DFT results

DFT-PBEsol run on Heusler VCo2Sn finished: DOS within ~0.2 eV of E_F = 1.158 states/eV per atom, mean Fermi speed = 1.510 10⁵ m/s, near-E_F spin polarization = 50.39 %, largest local spin magnetic moment μ_spin = 1.040 μ_B
DFT-PBE run on Na3BN2 (space group P21/c), neutral Na vacancy (11-fold site), 24-atom cell, from the pure elements finished: energy of formation = 1.92 eV
DFT-PBE run on CaAgP (space group P-62m), (10-10) surface, 6.1 Å film finished: surface energy σ = 0.98 J m-2
SevenNet-l3i5 (machine-learned potential) run on BaCdPF(100) (space group P4/nmm), 6.4 Å film finished: surface energy σ = 0.53 J m-2
DFT-r2SCAN run on CSi2 (space group C2/m), As substituting for Si (next to 1 C), 12.5% As finished: DOS within ~0.4 eV of E_F = 0.202 states/eV per atom
DFT-PBE run on Se (space group P3121), neutral Se vacancy, 27-atom cell, from the pure elements (remark: doubtful: it includes the strain energy of another functional's geometry) finished: energy of formation = 0.92 eV
HSE06@PBE run on monoclinic ZrO2 (space group P21/c), (010) surface, 10.5 Å film finished: CBM depth below vacuum = 1.34 eV; vs measured: ZrO2 (phase not stated): electron affinity = 2.4 eV
DFT-PBE run on phenacite-type Ge3N4, C_N center (site 1 of 2), 6.25% C finished: total magnetic moment per cell = 1 μ_B, largest local spin magnetic moment μ_spin = 0.840 μ_B
PBE0@PBE run on Ga2AlNP2(010) (space group Cm), 7.3 Å film finished: calculated minimum direct band gap = 3.297 eV
HSE06@PBE run on Bi3SbSe6, 2D form (remark: doubtful) finished: ionization potential (IP) = 6.02 eV
PET-OMAD-S (machine-learned potential) run on HfTiSi2(11-20) (space group R-3m), 3.8 Å film finished: surface energy σ = 2.02 J m-2
DFT-PBE run on Ni2PdSb4(001) (space group C2/m), 10.6 Å film finished: work function = 4.50 eV
DFT-PBE run on SnGeSb2Te5 (space group Cm), (010) surface, 12.4 Å film finished: calculated bandgap energy = 0.54 eV
DFT-PBEsol run on TiGeSi(100) (space group Fdd2), 7.3 Å film finished: calculated bandgap energy = 0.00 eV
DFT-HSE06 run on HfZrGe2O8 (space group I-4m2) finished: calculated bandgap energy = 5.81 eV
r2SCAN+D4 run on AlIn3Se4 (space group P1) finished: atomic volume = 27.0 Å³ per atom